Simulation summary

When the Ru solute atom at the (110) surface of Mo (space group No. 229) (Ru embedded in the topmost layer at the base of the step, replacing one Mo, Ru–Ru spacing 8.1 Å along the step, steps running along [1$\bar{1}$1] between 11.5 Å terraces on non-reconstructed vicinal (5 4 $\bar{1}$)) is calculated with RPBE on rescaled PBEsol geometries, the magnetic moment of Ru is 0.0 μB.
We ran r²SCAN on a substitutional Ru impurity in Cu (space group No. 225) (108 atoms in the defect-free supercell) and found that its magnetic moment of Ru is 0.00 μB.